DFT results

We ran evGW@r²SCAN on cubic potassium hexabromotellurate in Fm-3m, No. 225 (-2% uniaxial strain parallel to [001]) and found that its theoretical min. direct gap is 4.097 eV.

When InAlS3 in Pm-3m, No. 221 is calculated with r²SCAN, the V/N is 20.1 Å³/atom.

We ran PET-OMat-S+D3(BJ) (machine-learned potential) on CS14 in R-3m, No. 166 (under an applied pressure of 4.5 GPa) (remark: without LO-TO splitting) and found that its highest optical phonon frequency at Γ is 1517 cm-1.

When FePdSe4 in C2/m, No. 12 (up-up-down spin configuration) is calculated with LDA (remark: doubtful), the total energy with respect to the ferromagnetically initialised state is 18.60 meV per Fe atom.